Calculated properties

Compound	Space group	observed	Method	Result
iridarsenite (IrAs2)	P21/c	optical gap = 1.0 eV (arsenopyrite type, powder, 298 K, approximate value, diffuse reflectance)	HSE06	calculated bandgap energy 1.31 eV
Ba3Mo2O9	R-3m	-	HSE06	calculated minimum direct energy gap 3.47 eV; calculated band gap with SOC 3.45 eV; ρ_calc 6.30 g/cm^3; ΔE vs. competing phases 46 meV per atom
Sr2CeNb2N6	I4/mmm	-	r²SCAN, with faces that a learned potential relaxed and DFT didn't	E_f (5 nm NP, from slabs relaxed by MLIP, not DFT) -1.298 eV atom⁻¹
Er2RhAl4Ge2	I4/mmm	-	r2SCAN	volume per atom 18.7 Å3/atom